compound  case  method  remark  result
AlN(0001), with NH2 on three in four of the top Al atoms and NH3 on the rest, carrying the product of N-H* + MoCp2H2 → N-MoH2(C5H5)* + CpH  reaction MoH2(C5H5)* + H2 → MoH3* + CpH, surface cell area 1.00 nm², p = 10 Pa  transition-state theory on rev-vdW-DF2//r²SCAN+rVV10  not checked against measurements; the polar slab has an unscreened field; the precursor's own reaction is doubtful  Arrhenius activation energy of desorption of the gaseous product (250 °C) 2.44 eV; log10 of the rate constant of desorption of the gaseous product in s⁻¹ (250 °C) -4.3
amorphous HfO2 with 6.7 × 10¹⁴ F atoms/cm²  reaction F* + HfCl4 → Cl* + HfFCl3 at a full inhibitor layer of aniline (bound by aniline → aniline*; 3.3 per nm²), surface cell area 1.19 nm², p = 10 Pa  transition-state theory on optB88-vdW//r²SCAN+rVV10  not checked against measurements; from a constrained structure, not a true saddle; one patch of a glass that a learned potential made; the slab has a lower form; the top may be a constrained point on the way into the layer; with estimated vibrations  log10 of the reverse rate constant in s⁻¹ (250 °C) 6.9; log10 of the reaction probability per collision (250 °C) -5.3
a-SiO2 (4.1 OH/nm²)  reaction [C4H10O2Si]H* + Ru(EtCp)2 → [C4H10O2Si]Ru(EtCp)* + EtCpH (Ru(EtCp)2 = bis(ethylcyclopentadienyl)ruthenium) at a full inhibitor layer of butyltrihydroxysilane (bound by Si(nBu)(OH)3 + H* → SiC4H11O2* + H2O; 2.8 per nm²), less one molecule per cell,, surface cell area 1.45 nm², p = 10 Pa  transition-state theory on HSE06-D3(BJ)//r²SCAN+rVV10  not checked against measurements; one patch of a glass that a learned potential made; the separated products may be too high; the slab has a lower form; with estimated vibrations  log10 of the rate constant of desorption of the gaseous product in s⁻¹ (250 °C) 7.1
disordered RuO2 layer on Ru(0001), with 3.8 OH per nm² (a model of ruthenium's native oxide), carrying the product of WF6 → WF5* + F* (with further changes of bonds)  H2 adsorbed, surface cell area 1.57 nm², p = 10 Pa  transition-state theory on r²SCAN+rVV10  not checked against measurements; one patch of a glass that a learned potential made; the precursor's own reaction is doubtful  log10 of the equilibrium fractional coverage by the intact molecule, ignoring reactions (250 °C) -7.8
model native oxide of Mo: a-MoO3, 4.1 OH nm⁻²  reaction O-H* + Ru(EtCp)(dmpd) → O-Ru(EtCp)* + Hdmpd (Ru(EtCp)(dmpd) = (2,4-dimethylpentadienyl)(ethylcyclopentadienyl)ruthenium), surface cell area 1.46 nm², p = 10 Pa  transition-state theory on optB88-vdW//r²SCAN+rVV10  r2SCAN+rVV10 missed its lab check on sticking probabilities; an upper limit; from a constrained structure, not a true saddle; one patch of a glass that a learned potential made; with estimated vibrations  log10 of the reaction probability per collision (250 °C) -1.0
a-Al2O3 (7.2 OH/nm²)  reaction butanal → butanal* (bound by its C and its O, with one of the surface's OH pulled off it and onto the C in the product's settled form), surface cell area 1.11 nm², p = 10 Pa  transition-state theory on HSE06-D3(BJ)//r²SCAN+rVV10  r2SCAN+rVV10 missed its lab check on sticking probabilities; one patch of a glass that a learned potential made; the slab has a lower form  log10 of the reverse rate constant in s⁻¹ (250 °C) 0.9
Cu(111) (clean surface)  reaction Ru(chd)(CO)3 → Ru(chd)(CO)2* + CO* (Ru(chd)(CO)3 = tricarbonyl(1,3-cyclohexadiene)ruthenium) at a full inhibitor layer of butanethiol (bound by BuSH → C4H9S* + ½ H2; 6.1 per nm²), surface cell area 1.48 nm², p = 10 Pa  transition-state theory on optB88-vdW//r²SCAN+rVV10  not checked against measurements; a surface atom is drawn up, over an unknown barrier; from a constrained structure, not a true saddle; the final products' energy is unknown; with estimated vibrations  log10 of the net rate per site in s⁻¹, ignoring competing reactions (150 °C) -46.7; log10 of the net rate per site in s⁻¹, ignoring competing reactions (250 °C) -38.1; log10 of the net rate per site in s⁻¹, ignoring competing reactions (350 °C) -32.2
(0001)-oriented 4H-SiC whose topmost Si atoms each carry one chemisorbed H  reaction Si-H* + Ru(PhEt)(Et-chd) → Si-Ru(PhEt)(Et-chd·H)* (Ru(PhEt)(Et-chd) = (1-ethyl-1,4-cyclohexadiene)(ethylbenzene)ruthenium), surface cell area 0.98 nm², p = 10 Pa  transition-state theory on HSE06-D3(BJ)//r²SCAN+rVV10  r2SCAN+rVV10 missed its lab check on sticking probabilities; a lower path may exist; crowded by its periodic images; its electronic state is in doubt; on the hexagonally stacked one of this polytype's two terraces; the path was followed in a higher electronic state; the product can fall back, so it assumes a further step that takes 1 s; the saddle may be that of another motion; with estimated vibrations  log10 of the net rate per site in s⁻¹, ignoring competing reactions (150 °C) -27.7; log10 of the net rate per site in s⁻¹, ignoring competing reactions (250 °C) -22.4; log10 of the net rate per site in s⁻¹, ignoring competing reactions (350 °C) -18.8; log10 of the net rate per site in s⁻¹, ignoring competing reactions (450 °C) -16.2
H-covered Co(0001) (1 ML, fcc sites)  reaction Mo(CO)6 → Mo(CO)5* + CO*, surface cell area 0.84 nm²  RPBE//r²SCAN+rVV10  not checked against measurements  reaction energy (from the separated reactants to the adsorbed products) 1.76 eV
bare CoSi2(111) slab with a Si-Co-Si top trilayer  reaction [C4H9S]* + HfCl4 → Cl* + [C4H9S]HfCl3 at a full inhibitor layer of butanethiol (bound by BuSH → C4H9S* + H*; 3.6 per nm²), surface cell area 1.10 nm², p = 10 Pa  transition-state theory on rev-vdW-DF2//r²SCAN+rVV10  not checked against measurements; from a constrained structure, not a true saddle; with estimated vibrations  Arrhenius activation energy of the reaction from the adsorbed state (250 °C) 0.78 eV; log10 of the rate constant of the reaction from the adsorbed state in s⁻¹ (250 °C) 5.1; log10 of the reaction probability per collision (250 °C) -8.9
Ru(0001) (clean surface)  reaction [C4H9S]* + TiI4 → I* + [C4H9S]TiI3 at a full inhibitor layer of butanethiol (bound by BuSH → C4H9S* + ½ H2; 5.7 per nm²), surface cell area 1.57 nm²  rev-vdW-DF2//r²SCAN+rVV10  not checked against measurements; a higher saddle may lie on the way; an inhibitor lifts off the surface, over an unknown barrier; includes a rearrangement of the surface; the top may be a constrained point on the way into the layer  transition-state energy (relative to the separated reactants) 2.06 eV
bare TiN(100)  reaction [C6H6N]* + WOCl4 → Cl* + [C6H6N]WOCl3 at a full inhibitor layer of aniline (bound by aniline → C6H6N* + ½ H2; 4.5 per nm²), 1.78 nm² cell  rev-vdW-DF2//r²SCAN+rVV10  not checked against measurements; in the adsorbed product the ligand only bridges to the surface; other bonds change too  reaction energy (from the separated reactants to the adsorbed products) 0.03 eV
OH-terminated wz-CoO(0001), 5.7 bridge-bonded OH per nm², a model for cobalt's native oxide  bis(ethylcyclopentadienyl)ruthenium adsorbed on a full inhibitor layer of (dimethylamino)trimethylsilane (bound by SiMe3(NMe2) + H* → SiC3H9* + C2H7N; 2.8 per nm²), less one molecule per cell,, surface cell area 1.40 nm²  optB88-vdW//r²SCAN+rVV10  not checked against measurements; this method nearly closes the oxide's gap  molecular adsorption energy (negative if bound) -1.18 eV
W(110), with half a layer of O in threefold hollows (2×1)  reaction [C4H9S]* + Hf(NMe2)4 → NMe2* + [C4H9S]Hf(NMe2)3 (Hf(NMe2)4 = tetrakis(dimethylamido)hafnium) at a full inhibitor layer of butanethiol (bound by BuSH → C4H9S* + ½ H2; 5.3 per nm²), 1.70 nm² cell  optB88-vdW//r²SCAN+rVV10  not checked against measurements; an inhibitor lifts off the surface, over an unknown barrier; from a constrained structure, not a true saddle  transition-state energy (relative to the separated reactants) 5.00 eV; activation barrier (from the adsorbed state) 5.83 eV
amorphous Si3N4 with 4.3 NH2 and 4.3 NH per nm²  Si(NCO)4 adsorbed, 1.16 nm² cell  transition-state theory on optB88-vdW//r²SCAN+rVV10  not checked against measurements; one patch of a glass that a learned potential made; the slab has a lower form  Arrhenius activation energy of molecular desorption (250 °C) 0.96 eV; log10 of the rate constant of molecular desorption in s⁻¹ (150 °C) 8.0; log10 of the rate constant of molecular desorption in s⁻¹ (250 °C) 10.2; log10 of the rate constant of molecular desorption in s⁻¹ (350 °C) 11.7; log10 of the rate constant of molecular desorption in s⁻¹ (450 °C) 12.7
Si(100)-(2×1), with one H on each dimer atom, carrying the product of Mo(cht)(CO)3 → Mo(cht)(CO)2* + CO  H2 adsorbed, surface cell area 1.18 nm²  r²SCAN+rVV10  -  shortest distance from the molecule's H to the surface's C 2.99 Å
hydroxylated rutile SnO2(110) carrying 4.7 terminal OH per nm² and 4.7 bridging OH per nm²  reaction O-[C3H9Si]* + HfCl4 → O-HfCl3* + [C3H9Si]Cl at a full inhibitor layer of (dimethylamino)trimethylsilane (bound by SiMe3(NMe2) + H* → SiC3H9* + C2H7N; 2.3 per nm²), surface cell area 1.29 nm², p = 10 Pa  transition-state theory on HSE06-D3(BJ)//r²SCAN+rVV10  not checked against measurements; from a constrained structure, not a true saddle; sensitive to the slab's thickness; the top may be a constrained point on the way into the layer; with estimated vibrations  log10 of the net rate per site in s⁻¹, ignoring competing reactions (150 °C) -11.2; log10 of the net rate per site in s⁻¹, ignoring competing reactions (250 °C) -9.2; log10 of the net rate per site in s⁻¹, ignoring competing reactions (350 °C) -7.9
Ir(111) (clean surface)  reaction MoF6 → MoF5* + F*, surface cell area 1.02 nm²  r²SCAN+rVV10  not checked against measurements; the product is barely a minimum  reaction energy (from the separated reactants to the adsorbed products) -0.80 eV
Mo(110) (clean surface)  reaction MoCl5 → MoCl5* (between the inhibitors) at a full inhibitor layer of hexanethiol (bound by HexSH → C6H13S* + ½ H2; 5.9 per nm²), less one molecule per cell,, surface cell area 1.54 nm²  rev-vdW-DF2//r²SCAN+rVV10  not checked against measurements; its electronic state is in doubt; the inhibitors move aside, over an unknown barrier; the reference layer relaxed to a lower form  reaction energy (from the separated reactants to the adsorbed products) -3.80 eV
Pt(111) (clean surface)  reaction C2H3O2* → CH3* + CO2 at a full inhibitor layer of acetic acid (bound by AcOH → C2H3O2* + ½ H2; 7.2 per nm²), surface cell area 1.67 nm²  transition-state theory on r²SCAN+rVV10  this method missed its lab check on layers' densities and losses; a higher saddle may lie on the way; faster ways of decomposing weren't searched  log10 of the net rate per site in s⁻¹, ignoring competing reactions (150 °C) -15.8; log10 of the net rate per site in s⁻¹, ignoring competing reactions (250 °C) -10.2; log10 of the net rate per site in s⁻¹, ignoring competing reactions (350 °C) -6.4; log10 of the net rate per site in s⁻¹, ignoring competing reactions (450 °C) -3.7